Simulation summary

formula & symmetry & theory & theoretical VBM–CBM gap [eV] \\
\hline
delafossite LaCuO2 & R-3m & HSE06 & 3.9 \\